PBE predicts that the (10-10) surface of delafossite AgInO2 (R-3m) (3.9 Å film) has a calculated electronic band gap of 0.0 eV. In the lab, bulk AgInO2 (R-3m) shows a band gap of 2.0 eV.
PBEsol predicts that TiRuNiAl (P4mm, tetragonal) has a second-order elastic constant C13 of 125.0 GPa, a second-order elastic constant C33 of 345.8 GPa, a second-order elastic constant C44 of 89.64 GPa, a ν_VRH of 0.291, a longitudinal wave velocity of the polycrystalline aggregate of 6.653 km s⁻¹ and a speed of sound (shear waves, polycrystal) of 3.614 km s⁻¹.
PBE gives In3PAs2 (Imm2) (remark: doubtful: it includes the strain energy of another functional's geometry) an E_form of -0.2 eV/atom.
PET-OMat-S (machine-learned potential) predicts that K3ZnHg2Sb3 (R32) has a cell volume per atom of 35 A^3/atom.
r2SCAN gives the (111) face of CuAl3 (Pm-3m, cubic) (4.5 Å thick film) a surface energy per unit area of 0.9 J/m².
PBE predicts that a 2D form of ReSTe (P63mc, hexagonal) (1 monolayer) (remark: doubtful: it includes the strain energy of another functional's geometry) has an E_form of 0.0 eV/atom.
PBEsol gives the (010) surface of TiPdSi2 (P21/m) (7.0 Å film) a surface energy per unit area of 1.6 J/m².
PBEsol gives a neutral Rb interstitial in RbH (I4/mmm) (under -2% of biaxial strain in the (001) plane, 32-atom cell) (remark: doubtful) a net spin magnetisation per cell of 0.314 μ_B and a largest atomic spin magnetic moment of 0.002 μ_B.
r2SCAN gives a neutral Te-on-Sb antisite defect (site 1 of 3) in a sheet of InSb3Te6 (20-atom cell, μi = μi(pure element)) (remark: doubtful: it includes the strain energy of another functional's geometry) a defect formation enthalpy ΔHf of 1.0 eV.
PBEsol predicts that ordered W0.5Mo0.5GeSi (P4mm, tetragonal) has a density of states within about 0.4 eV of the Fermi energy of 0.191 states/eV per atom.
PET-MAD-S 1.6 (machine-learned potential) predicts that CaMg2AsN (C2/m, monoclinic) has an E_form of -0.9 eV/atom.
PBE gives a Ti dopant on an Al site in ordered LiGa0.5Al0.5O2 (C2221, orthorhombic) (with 25% titanium) (remark: doubtful) a net spin magnetisation per cell of 0.926 μ_B.